formula & case & theory & remark & result \\
\hline
amorphous InGaZnO$_{4}$ cooled from the melt at 270 K/ps & O atom (bonded to 2 In, 1 Ga and 1 Zn; 3.65 Å from the defect) at an O vacancy holding two H (charge +2; as one H on metal and a hydroxyl; the missing O was bonded to 1 In, 1 Ga and 2 Zn; nearest metals Ga at 1.8 Å, In at 2.1 Å, Zn at 2.4 Å, Zn at 2.5 Å and In at 3.5 Å) & HSE06 on r2SCAN geometries & such values missed their lab check; a learned potential made the glass & C_Q(¹⁷O) 0.85 MHz \\
amorphous indium gallium oxide with an atomic In:Ga ratio of 1:1 & O atom (bonded to 2 In and 1 Ga; to 3 In and 1 Ga without the defect; 2.19 Å from the defect) at an O vacancy (charge +2; the missing O was bonded to 2 In and 1 Ga; nearest metals In at 2.2 Å, In at 2.2 Å, Ga at 2.3 Å, Ga at 3.5 Å and Ga at 3.5 Å) & HSE06 on r2SCAN geometries & such values missed their lab check; a learned potential made the glass & C_Q(¹⁷O) 5.59 MHz \\
a-In–Ga–Zn–O with cation ratio In:Ga:Zn = 4:2:3 & O atom (bonded to 3 In; 2.63 Å from the defect) at interstitial H (charge -1; as H on metal; nearest metals In at 1.9 Å, In at 2.1 Å, In at 3.0 Å, Zn at 3.3 Å and Ga at 3.6 Å) & LAK on r2SCAN geometries & such values missed their lab check; a learned potential made the glass; usually not the lowest form at this charge & C_Q(¹⁷O) 4.20 MHz \\
amorphous indium zinc oxide with an atomic In:Zn ratio of 1:1 & O atom (bonded to 2 In and 2 Zn; 3.93 Å from the defect) at interstitial H (charge +1; as a hydroxyl; nearest metals In at 2.5 Å, In at 2.6 Å, In at 2.9 Å, In at 3.2 Å and Zn at 3.2 Å) & HSE06 on r2SCAN geometries & such values missed their lab check; a learned potential made the glass; includes a lasting rearrangement of the glass; the sign means little, as η is near 1 & C_Q(¹⁷O) -1.60 MHz \\
amorphous In-Ga-Zn oxide (In:Ga:Zn = 2:1:2) & O atom (bonded to 4 In at 2.11 to 2.28 Å), defect-free, quenched sample 2 & LAK on r2SCAN geometries & such values missed their lab check; a learned potential made the glass & C_Q(¹⁷O) -1.51 MHz \\
amorphous Ga2O3 & O atom (bonded to 3 Ga; 2.80 Å from the defect) at an O vacancy holding one H (charge +1; as H on metal; the missing O was bonded to 3 Ga; nearest metals Ga at 1.9 Å, Ga at 2.2 Å, Ga at 2.3 Å, Ga at 3.3 Å and Ga at 3.7 Å) & LAK on r2SCAN geometries & such values missed their lab check; a learned potential made the glass & C_Q(¹⁷O) 6.56 MHz \\
amorphous In-Ga-Zn oxide (In:Ga:Zn = 1:3:6) & O atom (bonded to 1 Ga and 3 Zn; 3.31 Å from the defect) at interstitial H (charge +1; as a hydroxyl; nearest metals Zn at 2.5 Å, Zn at 2.5 Å, Zn at 2.5 Å, In at 2.6 Å and Zn at 3.1 Å) & LAK on r2SCAN geometries & such values missed their lab check; a learned potential made the glass & C_Q(¹⁷O) 3.18 MHz \\
a-In–Ga–Zn–O with cation ratio In:Ga:Zn = 2:1:1 & O atom (bonded to 2 Ga and 1 Zn; 2.68 Å from the defect) at interstitial H (charge +1; as a hydroxyl; nearest metals Ga at 2.4 Å, In at 2.5 Å, Zn at 2.6 Å, In at 2.6 Å and Zn at 3.0 Å) & HSE06 on r2SCAN geometries & such values missed their lab check; a learned potential made the glass; the sign means little, as η is near 1 & C_Q(¹⁷O) -4.89 MHz \\
amorphous indium gallium oxide with an atomic In:Ga ratio of 1:2 & O atom (bonded to 2 In and 1 Ga; 1.64 Å from the defect) at an O vacancy (charge +2; the missing O was bonded to 1 In and 2 Ga; nearest metals Ga at 1.7 Å, Ga at 1.9 Å, In at 2.2 Å, In at 3.2 Å and Ga at 3.5 Å) & HSE06 on r2SCAN geometries & such values missed their lab check; a learned potential made the glass & C_Q(¹⁷O) 5.07 MHz \\
amorphous indium gallium oxide with an atomic In:Ga ratio of 1:5 & O atom (bonded to 3 Ga; 2.80 Å from the defect) at interstitial H (charge -1; as H on metal; nearest metals Ga at 1.5 Å, Ga at 2.8 Å, Ga at 3.1 Å, Ga at 3.3 Å and In at 3.4 Å) & r2SCAN & such values missed their lab check; a learned potential made the glass; usually not the lowest form at this charge & C_Q(¹⁷O) 5.12 MHz; quadrupolar asymmetry parameter η$_{Q}$ 0.10 \\
a-In–Ga–Zn–O with cation ratio In:Ga:Zn = 3:1:2 & O atom (bonded to 2 Ga and 2 Zn; 3.05 Å from the defect) at an O vacancy holding one H (charge -1; as H on metal; the missing O was bonded to 2 In and 1 Ga; nearest metals In at 2.0 Å, In at 2.3 Å, Ga at 2.4 Å, Ga at 3.0 Å and Zn at 3.5 Å) & HSE06 on r2SCAN geometries & such values missed their lab check; a learned potential made the glass; metals trap two of the electrons, and in HSE06 such forms are almost never as stable as charge +1 & C_Q(¹⁷O) -2.53 MHz \\
a-In–Ga–Zn–O with cation ratio In:Ga:Zn = 1:2:1 & O atom (bonded to 3 Ga; 2.90 Å from the defect) at an O vacancy (charge +2; the missing O was bonded to 2 Ga and 1 Zn; nearest metals Zn at 2.1 Å, Ga at 2.7 Å, Ga at 2.9 Å, Ga at 3.3 Å and Ga at 3.3 Å) & r2SCAN & such values missed their lab check; a learned potential made the glass; includes a lasting rearrangement of the glass & C_Q(¹⁷O) 4.50 MHz; quadrupolar asymmetry parameter η$_{Q}$ 0.71 \\
a-In–Ga–Zn–O with cation ratio In:Ga:Zn = 2:2:1 & O atom (bonded to 2 In, 1 Ga and 1 Zn; 3.86 Å from the defect) at interstitial H (charge -1; as a hydroxyl; nearest metals Ga at 2.4 Å, In at 2.6 Å, In at 2.6 Å, In at 2.6 Å and In at 2.9 Å) & LAK on r2SCAN geometries & such values missed their lab check; a learned potential made the glass; it may ionize in a larger cell; metals trap two of the electrons, and in HSE06 such forms are almost never as stable as charge +1 & C_Q(¹⁷O) 1.98 MHz \\
In$_{2}$O$_{3}$ (amorphous) & O atom (bonded to 4 In at 2.10 to 2.44 Å), defect-free, quenched sample 4 & r2SCAN & such values missed their lab check; a learned potential made the glass & C_Q(¹⁷O) -2.10 MHz; quadrupolar asymmetry parameter η$_{Q}$ 0.81 \\
a-In–Ga–Zn–O with cation ratio In:Ga:Zn = 5:1:3 & O atom (bonded to 2 In and 1 Ga; 2.91 Å from the defect) at an O vacancy holding two H (charge 0; as two H on metals; the missing O was bonded to 3 In and 1 Zn; nearest metals In at 1.9 Å, In at 2.5 Å, In at 2.5 Å, Zn at 2.6 Å and In at 3.6 Å) & HSE06 on r2SCAN geometries & such values missed their lab check; a learned potential made the glass & C_Q(¹⁷O) 5.44 MHz \\
amorphous In-Zn oxide (In:Zn = 1:5) & O atom (bonded to 2 In and 2 Zn; 2.83 Å from the defect) at an O vacancy holding two H (charge +2; as one H on metal and a hydroxyl; the missing O was bonded to 3 In; nearest metals In at 2.1 Å, In at 2.2 Å, In at 2.9 Å, Zn at 3.5 Å and In at 3.6 Å) & r2SCAN & such values missed their lab check; a learned potential made the glass; the sign means little, as η is near 1 & C_Q(¹⁷O) -1.88 MHz; quadrupolar asymmetry parameter η$_{Q}$ 0.92 \\
a-In–Ga–Zn–O with cation ratio In:Ga:Zn = 1:3:2 & O atom (bonded to 1 In, 1 Ga and 1 Zn at 1.86 to 2.03 Å), defect-free, quenched sample 1 & r2SCAN with semicore states & such values missed their lab check; a learned potential made the glass & C_Q(¹⁷O) 5.90 MHz \\
amorphous In-Ga oxide (In:Ga = 3:1) & O atom (bonded to 2 In and 2 Ga; to 2 In and 1 Ga without the defect; 2.46 Å from the defect) at an O vacancy holding one H (charge -1; as H on metal; the missing O was bonded to 1 In and 2 Ga; nearest metals Ga at 1.7 Å, Ga at 1.9 Å, In at 2.0 Å, In at 3.2 Å and Ga at 3.2 Å) & LAK on r2SCAN geometries & such values missed their lab check; a learned potential made the glass; it may ionize in a larger cell; metals trap two of the electrons, and in HSE06 such forms are almost never as stable as charge +1 & C_Q(¹⁷O) -2.59 MHz \\